First-principles data

## LaRh4Sn6 (I-42m), (001) surface, 14.4 Å film
r2SCAN results
calculated band gap: 0.00 eV

## YbPb (P4/mmm), (110)-oriented surface, 5.0-Å-thick slab
r2SCAN+SOC results
calculated band gap: 0.00 eV